Computed values

LAK on r2SCAN geometries predicts that an O atom (bonded to 2 Ga and 1 Zn; 2.60 Å from the defect) at interstitial H (charge -1; as H on metal; nearest metals Ga at 1.7 Å, Zn at 1.8 Å, Ga at 2.5 Å, In at 2.9 Å and In at 3.2 Å) in amorphous InGaZnO4 cooled from the melt at 3 K/ps (remark: such values missed their lab check; a learned potential made the glass; usually not the lowest form at this charge) has an electric quadrupole coupling constant C_Q of the O-17 nucleus of -2.94 MHz.